Simulation summary

cubic Cs2RbGaF6 (space group Fm-3m) | GGA-PBE | calculated bandgap 5.84 eV
rhombohedral InAlSe3 (space group R-3c), under 6 GPa pressure | mBJ | calculated bandgap 0.94 eV
rutile TiO2 (space group P42/mnm) | GW (G0W0@PBE) | calculated bandgap 3.09 eV [experiment: band gap = 3.0 eV (rutile, bulk)]
TiCuSb (space group P63/mmc) | GGA-PBEsol | calculated bandgap 0.00 eV
antifluorite potassium telluride, [001]–[110] shear strain: +2.25% | DFT-LDA | calculated bandgap 2.15 eV
SrFe2P2 (space group I4/mmm) | GGA-PBEsol | calculated bandgap 0.00 eV [experiment: band gap = 0 eV (a metal, no gap)]
TiGe2 (space group I4/mmm) | GGA-PBE | calculated bandgap 0.00 eV [experiment: TiGe2 (Fddd): band gap = 0 eV (metallic, no gap)]
cubic WAl2 (space group Fm-3m), at the lattice parameters of TaAl2 | revPBE | calculated bandgap 0.00 eV
trigonal SnGe4Si (space group P3m1) | r2SCAN meta-GGA | calculated bandgap 0.00 eV
cubic AlAg (space group Pm-3m) | SCAN | calculated bandgap 0.00 eV
LaSe (space group Fm-3m), on the lattice of LaTe | PW91+SOC | calculated bandgap 0.00 eV [experiment: unstrained LaSe (NaCl type, Fm-3m): band gap = 0 eV (a metal, no gap)]
tungsten disulfide, 2D slab | HSE06 hybrid DFT | calculated bandgap 0.31 eV